We ran HISS on the interstitial O$_2$ molecule in InGaZnO$_4$ (amorphous, low density, 5.24 g/cm³) (E$_F$ = E$_{CBM}$, with respect to O$_2$(g)) (remark: a learned potential made the glass; not checked against measurements, and a related check on crystals missed; without dispersion) and found that its standard deviation of the formation energy across sites adjacent to voids in charge state 0 is 0.10 eV, its standard deviation of the formation energy across sites adjacent to voids in charge state -1 is 0.28 eV and its standard deviation of the formation energy across sites adjacent to voids in charge state -2 is 0.41 eV.